Al2GaTiSb2As2 in #25, superlattice period 4 + 4; rVV10; formation energy -0.17 eV/atom
ThSiTe in I4/mmm; PBEsol; formation energy -0.92 eV/atom
TaTiN in #65; WC (remark: doubtful: it includes the strain energy of another functional's geometry); formation energy -1.21 eV/atom
SnCsClIBr in #47, superlattice period 2 + 2; AM05; formation energy -1.35 eV/atom
LiNaSb2Se4 in #25, superlattice period 1 + 1; PBE; formation energy -0.61 eV/atom
NiPtCoMn in #123; PET-OMat-S (machine-learned potential); formation energy -0.13 eV/atom
Cu2Ni4PtCo in #156, superlattice period 2 + 2; PBEsol; formation energy 0.07 eV/atom
V2WTiO8 in #3, superlattice period 1 + 1; SCAN (remark: doubtful: it includes the strain energy of another functional's geometry); formation energy -2.76 eV/atom
SnZr2SiO8 in #119; revTPSS (remark: doubtful: it includes the strain energy of another functional's geometry); formation energy -2.71 eV/atom
Co8RuPd in #10, superlattice period 1 + 1; r2SCAN (remark: doubtful: it includes the strain energy of another functional's geometry); formation energy 0.08 eV/atom
PtNiGe2 in Pmc21; PBEsol (remark: doubtful: it includes the strain energy of another functional's geometry); formation energy -0.44 eV/atom
Al2Ni2RuCuTi2 in #99, superlattice period 2 + 2; WC; formation energy -0.52 eV/atom
ordered Cd0.25Mg0.75Se in #8; PBEsol; formation energy -1.05 eV/atom
GaSbAl2N2As2 in P3m1, 1 + 1 superlattice; PBEsol; formation energy -0.07 eV/atom
InNiCuSb in #6, superlattice period 1 + 1; PBEsol; formation energy 0.01 eV/atom
Pt3Se4Te2, 2D sheet; optB88-vdW (remark: doubtful: it includes the strain energy of another functional's geometry); formation energy -0.27 eV/atom